Cu9Zn2Ge in P4/mmm, V_Cu^{×} center (site 2 of 4), 48-atom simulation cell, with respect to the elemental phases; hybrid DFT (HSE06) (remark: doubtful: it includes the strain energy of another functional's geometry); formation energy: 0.84 eV
BaGa2O4 in Ama2, neutral Ga vacancy, 42-atom cell, from the pure elements; PET-OMat-S (machine-learned potential); formation energy: 7.62 eV
Ca2ZnGa3Al4 in P-4m2, V_Ga^{×} center (4-fold site), 30-atom simulation cell, with respect to the elemental phases; DFT (r2SCAN); formation energy: 1.14 eV
Ba4GeP in P4/mmm, V_Ba^{×} center, 24-atom simulation cell, with respect to the elemental phases; hybrid DFT (HSE06) (remark: doubtful: it includes the strain energy of another functional's geometry); formation energy: 0.96 eV
TiMo3 in Cmmm, V_Ti^{×} center, molybdenum-rich, 36 atoms/cell; DFT (r2SCAN); formation energy: 2.80 eV
Mg2Ru2P in C2/m, O_i^{×} center, 30-atom simulation cell, with respect to the elemental phases; DFT (r2SCAN); formation energy: -2.30 eV
In6PAs4Sb in P3m1, V_In^{×} center (site 5 of 6), 36-atom simulation cell, with respect to the elemental phases; MACE-MPA-0 (machine-learned potential); formation energy: 0.92 eV
Zn7S6Se in R3m, V_S^{×} center (site 6 of 6), 42-atom simulation cell, with respect to the elemental phases; PET-OMat-S (machine-learned potential); formation energy: 3.59 eV